When p-type transport in LaTa7O19 (P-6c2, #188) is calculated with r2SCAN with spin–orbit coupling (remark: The holes are so heavy that they may hop rather than move in bands, which the calculation assumes), the S (600 K, doping 1e+18 cm⁻³) is 814 uV/K, the S (600 K, doping 1e+19 cm⁻³) is 616 uV/K, the S (600 K, doping 1e+20 cm⁻³) is 418 uV/K and the S (600 K, doping 1e+21 cm⁻³) is 228 uV/K.